DFT results

A neutral Hᵢ center in Rb₂KAs (P6₃/mmc, hexagonal) (32-atom supercell, elemental reference states) was studied in r2SCAN+SOC (remark: doubtful: it includes the strain energy of another functional's geometry), where its defect formation energy equals 0.31 eV.
Within PET-OMAD-S (machine-learned potential), a neutral Hg_Te center (site 3 of 5) in ordered Hg₀.₄Zn₀.₆Te (Cm, monoclinic) (30-atom supercell, elemental reference states) is found to have a defect formation energy of 2.49 eV.
Within HSE06, a neutral V_Zr center in ZrTa₃Nb₄ (P4/mmm, tetragonal) (32-atom supercell, elemental reference states) (remark: doubtful: it includes the strain energy of another functional's geometry) is found to have a defect formation energy of 1.63 eV.
Within HSE06, a neutral V_Ge center in ordered Si₀.₅Ge₀.₁₂₅Sn₀.₃₇₅ (Amm2, orthorhombic) (32-atom supercell, elemental reference states) (remark: doubtful: it includes the strain energy of another functional's geometry) is found to have a defect formation energy of 1.91 eV.
Within rev-vdW-DF2, a neutral Al_Y center in Y₃IrPd₂Al₃ (P31m, trigonal) (27-atom supercell, elemental reference states) (remark: doubtful: it includes the strain energy of another functional's geometry) is found to have a defect formation energy of 1.10 eV.
A neutral Oᵢ center in Nb₂MoGa₂ (P4/mbm, tetragonal) (30-atom supercell, elemental reference states) was studied in PBEsol, where its defect formation energy equals -2.51 eV.
A neutral Cuᵢ center in HgBr₂ (P-3m1, trigonal) (27-atom supercell, Br-rich conditions) was studied in PET-OMat-S (machine-learned potential) (remark: doubtful: it includes the strain energy of another functional's geometry), where its defect formation energy equals 0.76 eV.
A neutral Ti-on-Ir antisite in Ti3Ir2CuGaAl2 (Amm2) (27-atom cell, from the pure elements) was studied in PBEsol, where its defect formation energy equals 2.52 eV.
Within r²SCAN, a neutral Ga_Al center in CoGa₄Al (I4/mcm, tetragonal) (24-atom supercell, elemental reference states) is found to have a defect formation energy of 0.21 eV.
A neutral Cᵢ center in TiFe₃Al₂ (P4/mmm, tetragonal) (24-atom supercell, elemental reference states) was studied in SevenNet-0 (machine-learned potential), where its defect formation energy equals 0.82 eV.
A neutral V_Bi center in Sr₂ZnAsBi (Cmc2₁, orthorhombic) (30-atom supercell, elemental reference states) was studied in r2SCAN+D3(BJ)+SOC (remark: doubtful: it includes the strain energy of another functional's geometry), where its defect formation energy equals 3.03 eV.
Within optB88-vdW, a neutral V_Te center (site 2 of 3) in Ti₅Te₈ (C2/m, monoclinic) (26-atom supercell, Te-rich conditions) (remark: doubtful: it includes the strain energy of another functional's geometry) is found to have a defect formation energy of 2.84 eV.
Within r²SCAN, a neutral V_At center in Cs₂NaLuAt₆ (Fm-3m, cubic) (30-atom supercell, elemental reference states) is found to have a defect formation energy of 3.44 eV.
A neutral Oᵢ center in ordered In₀.₅Al₂.₅N₂P (Cm, monoclinic) (36-atom supercell, elemental reference states) was studied in optB88-vdW (remark: doubtful: it includes the strain energy of another functional's geometry), where its defect formation energy equals -1.84 eV.
Within HSE06, a neutral Ru vacancy (next to 5 Pt and 7 Ru) in Ru5Pt3 (Cmm2) (32-atom cell, Ru-rich) (remark: doubtful: it includes the strain energy of another functional's geometry) is found to have a defect formation energy of 1.14 eV.
A neutral V_P center (site 1 of 2) in Al₄NP₃ (Amm2, orthorhombic) (32-atom supercell, elemental reference states) was studied in PBEsol, where its defect formation energy equals 2.50 eV.
Within HSE06, a neutral V_Te center (site 1 of 6) in MgHg₂Te₃ (P3m1, trigonal) (48-atom supercell, elemental reference states) (remark: doubtful: it includes the strain energy of another functional's geometry) is found to have a defect formation energy of 1.56 eV.
Within MS1, a neutral La_Ag center in La₅Ag₂Zn (I4/mcm, tetragonal) (32-atom supercell, elemental reference states) (remark: doubtful: it includes the strain energy of another functional's geometry) is found to have a defect formation energy of 0.80 eV.
Within PBEsol, a neutral S vacancy in NaAuS (P63/mmc) (24-atom cell, from the pure elements) (remark: doubtful: the cell's symmetry or starting geometry may have kept it from a lower structure) is found to have a defect formation energy of 2.07 eV.
A neutral V_C center in HfTaC₂ (R-3m, rhombohedral) (28-atom supercell, elemental reference states) was studied in PBEsol, where its defect formation energy equals 0.94 eV.
Within HSE06, a neutral V_S center (site 7 of 7) in Mg₃Zn₄S₇ (Cm, monoclinic) (42-atom supercell, elemental reference states) (remark: doubtful: it includes the strain energy of another functional's geometry) is found to have a defect formation energy of 4.08 eV.
A neutral V_Ag center (5-fold site) in Sr₂Ag₃In₄Sn (P-4m2, tetragonal) (30-atom supercell, elemental reference states) was studied in PBEsol, where its defect formation energy equals 0.78 eV.
Within HSE06, a neutral Nᵢ center in cubic Laves phase LaAl₂ (Fd-3m, cubic) (24-atom supercell, Al-rich conditions) (remark: doubtful: it includes the strain energy of another functional's geometry) is found to have a defect formation energy of -0.66 eV.
A neutral Rhᵢ center in LaRhAl₁₁ (P-1, triclinic) (26-atom supercell, elemental reference states) was studied in PET-MAD-S 1.6 (machine-learned potential), where its defect formation energy equals -0.76 eV.